Computed values

crystal & space group & case & functional & remark & result \\
\hline
SrMgZn2F8 & No. 65 & - & PBEsol & - & Hill shear modulus 30.68 GPa; VRH Young's modulus 82.62 GPa; Poisson's ratio (Voigt–Reuss–Hill average) 0.347; longitudinal sound velocity vl (polycrystalline) 5.589 km s⁻¹; isotropic aggregate VS 2.708 km s⁻¹ \\
LaInAl2N4 & No. 82 & - & LDA & - & V/N 13.2 A^3/atom \\
Y2ZnIn & No. 225 & biaxial ε∥ = +1.5%, (110) plane & LDA & - & lowest Γ-point phonon frequency excluding acoustic modes (imaginary reported as negative) 94.01 1/cm \\
In6P2As3Sb & No. 25 & - & GFN1-xTB (tight binding) & without LO-TO splitting & highest phonon wavenumber at q = 0 (without LO–TO splitting) 337 1/cm \\
K3O4F & I4/mmm & - & r²SCAN & - & lowest Γ-point phonon frequency excluding acoustic modes (imaginary reported as negative) 44.30 1/cm \\
Sn3CGe2 & No. 119 & - & PBEsol & - & K0 67 GPa \\
CaIr2Al3 & No. 123 & - & SevenNet-0 (machine-learned potential) & doubtful: it relaxed to a cell whose proportions differ from the given one's by over 8% & V/N 16.6 A^3/atom \\
Na4RaP2 & No. 166 & -3% [1-100] uniaxial strain & r²SCAN & - & lowest Γ-point phonon frequency excluding acoustic modes (imaginary reported as negative) 53.94 1/cm \\
BaAg2SiSe4 & No. 121 & biaxial ε∥ = +1.5%, (001) plane & PET-OMAD-S (machine-learned potential) & - & lowest Γ-point phonon frequency excluding acoustic modes (imaginary reported as negative) -38.19 1/cm \\
Na2AgP & Cmcm & - & GW (G₀W₀@r2SCAN) & - & calculated minimum direct energy gap 1.205 eV \\
Na2CdSnO4 & I-4 & - & PBEsol & - & V/N 15.9 A^3/atom \\
CdHgC4N4Se4 & No. 82 & - & PBEsol & - & ε∞ (isotropic average) 3.693; zero-frequency electronic refractive index (directional average) 1.922; double refraction (ne − no) -0.083 \\